Computed values

Tl2InN3O6 (C2); DFT-LDA (remark: doubtful: it includes the strain energy of another functional's geometry); formation enthalpy: -0.6 eV/atom
LaNi2Al3 (P6/mmm, #191), neutral Al vacancy, periodic cell with 36 atoms; r2SCAN meta-GGA; N(E) within ~0.4 eV of E_F: 0.637 states/eV per atom
Mg2ZnO3 (110) (Cmc2_1, #36), thickness t = 9.8 Å; DFT-LDA; E_vac − E_CBM: 3.5 eV
Hf2Sn3S9Se (Cm, #8); r2SCAN+D3(BJ) (remark: doubtful); m_h* (harmonic average over directions): 0.909 m_0
skutterudite LaPt4Ge12, neutral Pt interstitial, supercell size: 34 atoms, reference: pure elements; r2SCAN meta-GGA; E_form: 0.1 eV
Mn6Co5Ge (Cmmm); optPBE-vdW; magnetic moment per atom: 2.0 Bohr magnetons per atom
Sb2TeSe2 (C2/m); r2SCAN+D3(BJ); K_0: 31 GPa
TiMo2S6 (Cm, #8), free-standing 2D crystal, 1 monolayer; rVV10; E_vac − E_CBM: 6.1 eV
W7Co6 (R-3m); r2SCAN meta-GGA; unit-cell edge length a: 4.769 Å; lattice parameter c: 25.74 Å; volumetric mass density: 16.12 g cm⁻³; nearest-neighbor distance averaged over all atoms: 2.473 Å; shortest interatomic distance d_min: 2.337 Å
TaMoCo5Pt (Amm2, #38), Hf-on-Ta substitution, 1 in every 4 substituted; r2SCAN meta-GGA; N(E) within ~0.4 eV of E_F: 0.698 states/eV per atom; spin polarization near the Fermi level: -21.33 %; net spin magnetisation per cell: 16.2 μB; largest on-site spin moment: 1.207 μB
Sc4Ag2ZnGa (11-20) (R-3m, #166), thickness t = 11.8 Å; HISS (remark: doubtful: it includes the strain energy of another functional's geometry); γ_surf: 1.4 J m⁻²
Sc4GeCBi (P2_1/m, #11), Cd-on-Bi substitution, 1 in every 4 substituted; HSE06 hybrid DFT; ΔE_sub: 1.0 eV
Ta5VPt2 (P-4m2), Pd substituting for Pt, 1 in 8; r2SCAN meta-GGA; ΔE_sub: 1.2 eV
anticotunnite Li2O (001), thickness t = 8.7 Å; HSE06 hybrid DFT; nearest-neighbor distance averaged over all atoms: 1.877 Å; geometric slab thickness excluding atomic radii: 7.682 Å; shortest interatomic distance d_min: 1.813 Å
Ti8Ta (110) (I4/mmm, #139), thickness t = 18.4 Å; HSEsol (remark: doubtful: it includes the strain energy of another functional's geometry); γ_surf: 1.9 J m⁻²
HfSnPt2Se8 (P-1, #2), Sb-on-Sn substitution, 1 in every 4 substituted; HISS; N(E) within ~0.4 eV of E_F: 0.131 states/eV per atom
Tc2P3, (100) film, about 10 Å thick, with Sb for the outermost P; optB86b-vdW; N(E) within ~0.2 eV of E_F: 0.536 states/eV per atom
AgCuNiSn (Ama2, #40); GGA-PBEsol; formation enthalpy: 0.0 eV/atom
WPd4 (R-3m); N12; N(E) within ~0.4 eV of E_F: 1.152 states/eV per atom
FePtMn3Ni3 (Pm); r2SCAN meta-GGA; calculated bandgap: 0.0 eV
Mo3Te4 (R-3, #148), Cu-on-Mo substitution, 1 in every 12 substituted; r2SCAN meta-GGA; unit-cell edge length a: 10.36 Å; lattice parameter c: 11.74 Å; avg. dopant–NN distance (9 neighbors): 2.767 Å; per-atom volume change ΔV/V_0: -1.865 %
Sc2Pt5Zn (Pbam, #55); r2SCAN meta-GGA; volume per atom: 16 Å³ per atom
chalcopyrite AgInTe2, P-on-Te substitution, 1 in every 16 substituted; vdW-DF (remark: doubtful: it includes the strain energy of another functional's geometry); ΔE_sub: 1.1 eV
Sc2Pd3Sn2 (11-20) (R3m, #160), thickness t = 4.5 Å; r2SCAN meta-GGA; γ_surf: 1.2 J m⁻²
HfZrPtTe6 (P3m1); r2SCAN+D3(BJ); unit-cell edge length a: 3.986 Å; lattice parameter c: 19.02 Å
NaLiAl2Se4 (I-4); GGA-PBEsol (remark: doubtful: the cell and its end members may not have kept one structure); energy relative to the composition-weighted average of LiAlSe2 and NaAlSe2 in their I-42d forms: 17.25 meV per atom
ordered Mg0.2Cd0.6Zn0.2Te (11-20) (R3m, #160), thickness t = 6.8 Å; HSE06 hybrid DFT; E_vac − E_CBM: 3.4 eV
AgCd2GaS4 (I-42m), (100) surface, 14.4 Å film; HSE06 hybrid DFT; calculated bandgap: 2.1 eV [measured: bulk AgCd2GaS4 (orthorhombic, Pmn21): optical gap 2.15 eV (300 K)]
Ga4N2PAs (Cm, #8), neutral N-on-P antisite defect, supercell size: 32 atoms, reference: pure elements; r2SCAN meta-GGA; E_form: 0.0 eV
Y3AsS2 (Immm, #71); r2SCAN meta-GGA; formation enthalpy: -2.2 eV/atom
Sc6SiS5 (C2/m, #12), In-on-Si substitution, 1 in every 4 substituted; GGA-PBEsol; N(E) within ~0.4 eV of E_F: 0.435 states/eV per atom
Nb2Co7, slab cut parallel to the (001) plane, approximately 12 Å thick, with Ni on the outermost Co sites; WC; N(E) within ~0.2 eV of E_F: 1.192 states/eV per atom; spin polarization near the Fermi level: -33.66 %; largest on-site spin moment: 0.960 μB